First-principles data

amorphous InGaZnO4, O atom (bonded to 2 In, 1 Ga and 1 Zn at 1.87 to 2.35 Å), defect-free, quenched sample 7; HSE06 on r²SCAN geometries (remark: such values missed their lab check; a learned potential made the glass); quadrupole coupling C_Q of ¹⁷O -2.45 MHz